DFT results

* pristine surface of amorphous InGaZnO4, surface Zn atom (bonded to 3 O, and to F of the adsorbate; 1.6 Å below the adsorbate-free surface's top heavy atom) beside intact adsorbed WF6, coverage 0.86 per nm²: PBEsol ΔSCF on r²SCAN+rVV10 geometries (remark: its lab check passed, but had no case like this; one small patch, and a learned potential made the glass; partly dissociated, with a bond stretched by over 18%; its calibration, in a metal, may not carry over; a bond of the surface opens) Zn 2p3/2 core ionization energy (relative to the vacuum level of the surface with no adsorbate, calibrated using one experimental peak) 1027.42 eV